Computed values

According to HSE06 on r²SCAN geometries, an O atom (bonded to 2 In and 1 Ga; to 2 In, 1 Ga and 1 Zn without the defect; 2.83 Å from the defect) at an O vacancy (charge 0; the missing O was bonded to 1 In, 1 Ga and 2 Zn; nearest metals In at 1.7 Å, Ga at 1.7 Å, Zn at 2.4 Å, Zn at 2.8 Å and In at 3.6 Å) in InGaZnO4 with an amorphous structure (remark: such values missed their lab check; a learned potential made the glass; the sign means little, as η is near 1) has a quadrupole coupling C_Q of ¹⁷O of 3.84 MHz.